Computed values

When a Mo dopant on a C site in 4H-SiC (P6_3mc, No. 186) (4H polytype, hexagonal C site, charge state +2, Mo relaxed off-center, resembling a vacancy-interstitial pair, free-carrier scattering neglected, defect concentration 1×10²⁰ cm⁻³) is calculated with PBEsol (partly with r2SCAN force constants) + T-matrix and Boltzmann transport (remark: the same calculation in r2SCAN missed its lab check on dopants that give free carriers; the defect's scattering is probably a little low; from a small supercell, whose images affect the defect strongly), the average inverse phonon lifetime due to defects at 2 THz is 2.6 ns⁻¹, the average inverse phonon lifetime due to defects at 3 THz is 280 ns⁻¹, the average inverse phonon lifetime due to defects at 4 THz is 48 ns⁻¹, the average inverse phonon lifetime due to defects at 6 THz is 230 ns⁻¹, the average inverse phonon lifetime due to defects at 8 THz is 220 ns⁻¹ and the average inverse phonon lifetime due to defects at 12 THz is 200 ns⁻¹.